r²SCAN+rVV10 gives HfBeB (P-6m2) a bulk modulus B_0 of 190 GPa.
r²SCAN+rVV10 predicts that Al2 F12 O6 Rh1 Ta3 (#147) has an atomic volume of 12.2 Å³/atom.
DFT (r2SCAN) predicts that B2 Ir1 Re1 (#44) has a formation energy from the elements of -0.28 eV per atom.
r²SCAN, at 300 K with vibrations predicts that Eu2Ag6Zn3In8 (R-3m) has a phonon-corrected volume V at 300 K from the r2SCAN meta-GGA of 21.60 Å³/atom.
r²SCAN+rVV10 gives a (201) slab of Cd1 In1 (#123) a γ_surf of 0.58 J m-2.
DFT (r2SCAN) gives La4 Ni1 Te4 (#215) a width of the hyperbolic energy window of 0.00 eV, a chroma in the L*a*b* color space of 10, a CIELAB lightness of 62, an a* (CIE 1976 L*a*b*) of -5, a CIE 1976 colour parameter b* of 8 and a minimum plasma energy over polarizations of 3.82 eV.
r²SCAN+U gives monoclinic titanium monoxide a calculated direct gap E_g^dir of 0.45 eV.
r²SCAN, quasi-harmonic to first order predicts that Ge2 Mg1 Mn1 Ni4 (#227) has a mean linear thermal expansion coefficient at 300 K from r2SCAN of 17.3 ppm/K, a r²SCAN mean coefficient of linear thermal expansion (CLTE) between 300 and 1000 K of 18.1 ppm/K, an average Grüneisen parameter at 300 K (r2SCAN) of 2.43 and an α_V B_T (300 K, r²SCAN) of 7.74 MPa/K.